First-principles data

| Crystal | Symmetry | System | Theory | Surface energy γ [J m-2] |
|---|---|---|---|---|
| PrZnSbO | P4/nmm | (101) slab, Sb-terminated, with ZnO beneath | r2SCAN | 0.75 |
| Ag2BeSnTe4 | I-42m | (110) surface, ending in half a plane of Ag over Te | r2SCAN+rVV10 | 0.54 |
| ZrMnSi | Pnma | (001) slab, Zr-terminated, with Si beneath | r2SCAN | 2.33 |
| Ge(TeO3)2 | P21/c | (001) surface, ending in O over Te | r2SCAN | 0.79 |
| La<sub>5</sub>YP<sub>6</sub> | C2/m | (131) slab, La<sub>5</sub>YP<sub>6</sub>-terminated, with La<sub>5</sub>YP<sub>6</sub> beneath | r2SCAN+rVV10 | 0.82 |
| PdAu<sub>2</sub>F<sub>8</sub> | P2<sub>1</sub>/c | (010) slab, F-terminated, with Au beneath | r2SCAN | 0.34 |
| B1 KH | - | (100) slab, KH-terminated, with KH beneath | r2SCAN | 0.16 |
| BaBi<sub>2</sub>F<sub>8</sub> | C2/m | (100) slab, terminated by 2 F, with F beneath | r2SCAN | 0.43 |